DFT results

Mo(110)-(2×1)-O, 0.5 ML O in threefold hollow sites, one impact of a neutral 50 eV Ar atom, off-normal angle 75°, line of incidence missing O at 1.1 Å above the top by 1.74 Å and O at 1.1 Å above the top by 1.92 Å, substrate at 0 K, z measured downward from the highest host atom, z < 0 above by r²SCAN molecular dynamics (remark: one trajectory, not a mean) -> distance from the projectile to its nearest atom (at 26 fs) 3.15 Å, distance from the projectile to its nearest atom (at 30.2 fs) 3.12 Å, distance from the projectile to its nearest atom (at 55.9 fs) 2.70 Å, distance from the projectile to its nearest atom (at 75.1 fs) 1.66 Å, distance from the projectile to its nearest atom (at 97 fs) 3.51 Å, distance from the projectile to its nearest atom (at 125.5 fs) 3.56 Å